Q: What does r2SCAN+rVV10 give for cubic BaZrO3(110) with a cubic TiPtGe(110) overlayer?
A: The ideal work of separation is 2.52 J/m2, the shortest interatomic distance across the interface is 1.81 angstrom and the interface dipole barrier is 1.09 eV.